Calculated properties

C30H34P2S2 in #1 / r²SCAN+rVV10 / average atomic basin volume of carbon from Bader analysis 10.6 Å3 / average atomic basin volume of hydrogen from Bader analysis 6.8 Å3 / average atomic basin volume of phosphorus from Bader analysis 7.3 Å3 / average atomic basin volume of sulfur from Bader analysis 36.6 Å3
C16H14O6 in Pba2 / r²SCAN+rVV10 / average atomic basin volume of carbon from Bader analysis 9.0 Å3 / average atomic basin volume of hydrogen from Bader analysis 5.6 Å3 / average atomic basin volume of oxygen from Bader analysis 15.7 Å3
Ni13As2 in #2 / r2SCAN / average atomic basin volume of nickel from Bader analysis 10.5 Å3 / average atomic basin volume of arsenic from Bader analysis 13.9 Å3
Sc4Ag2GaAl in #166 / r2SCAN / average atomic basin volume of scandium from Bader analysis 12.2 Å3 / average atomic basin volume of silver from Bader analysis 26.9 Å3 / average atomic basin volume of gallium from Bader analysis 28.5 Å3 / average atomic basin volume of aluminum from Bader analysis 26.1 Å3
LaMg2Pd4Al in R-3m / r2SCAN / average atomic basin volume of lanthanum from Bader analysis 23.5 Å3 / average atomic basin volume of magnesium from Bader analysis 6.0 Å3 / average atomic basin volume of palladium from Bader analysis 26.2 Å3 / average atomic basin volume of aluminum from Bader analysis 7.5 Å3
SrBiO3 in C2/c / r2SCAN / average atomic basin volume of strontium from Bader analysis 17.4 Å3 / average atomic basin volume of bismuth from Bader analysis 15.0 Å3 / average atomic basin volume of oxygen from Bader analysis 15.2 Å3
Hf3C2 in #166 / r2SCAN / average atomic basin volume of hafnium from Bader analysis 15.5 Å3 / average atomic basin volume of carbon from Bader analysis 14.0 Å3
CsKSn2O3 in #166 / r²SCAN+rVV10 / average atomic basin volume of cesium from Bader analysis 34.3 Å3 / average atomic basin volume of potassium from Bader analysis 21.9 Å3 / average atomic basin volume of tin from Bader analysis 29.5 Å3 / average atomic basin volume of oxygen from Bader analysis 16.6 Å3